Simulation summary

DFT (PBE) run on SnPb2S3(010) slab (No. 11), 8.4 Å slab finished: ionization energy = 4.62 eV
DFT (PBEsol) run on InAl2P2As (Imm2) finished: formation energy from the elements = -0.42 eV/atom
DFT (PBE) run on In2PAs(11-20) slab (No. 160), 8.6 Å slab finished: conduction band minimum below the vacuum level = 4.08 eV
HSE06@PBE run on Mg2Be4P3N (Cm), (010) surface, 7.0 Å film finished: calculated minimum direct band gap = 2.279 eV
PET-OMat-S (machine-learned potential) run on lautite (CuAsS), (010) surface plane, 3.8 Å slab finished: surface energy per unit area = 0.32 J/m^2
DFT (r2SCAN) run on CoBe (No. 221), aluminum at the beryllium position, 1/16 substitution finished: unit cell dimension a = 2.599 Å, doped-site bond distance d_avg, averaged over the 8 nearest neighbours = 2.330 Å, relative change in volume per atom = 2.973 %
PBE+U run on Sr3LiSbO6 (No. 167), zinc at the lithium position, 1/4 substitution finished: calculated max. energy gap near E_F = 2.784 eV, calculated HOMO-LUMO gap = 0.000 eV
PBE+D3(BJ) run on Sn2Hf2Se3S5 (No. 8), two-dimensional crystal, thickness of 2 layers (remark: doubtful) finished: E_vac − E_F = 6.15 eV
DFT (r2SCAN) run on WMoC (I-4m2), (100) surface, 6.5 Å film finished: D(E) averaged from about 0.2 eV below to about 0.2 eV above E_F = 0.536 states/eV per atom
PET-OMat-S (machine-learned potential) run on full-Heusler Co2FeGe, neutral antisite cobalt on the germanium sublattice, 32-atom host supercell, chemical potentials taken from the elemental phases finished: defect formation energy = 0.69 eV
DFT (r2SCAN) run on Cd5S3SeTe (No. 160) (remark: doubtful: the gap is so narrow that the bands may be inverted) finished: directionally averaged hole effective mass (harmonic mean) = 0.278 m_e
PBE+D3(BJ) run on A-type Lu2O3(0001) slab, 11.4 Å slab finished: calculated minimum direct band gap = 3.816 eV; vs lab value: bulk Lu2O3 (Ia-3): band gap 5.5 eV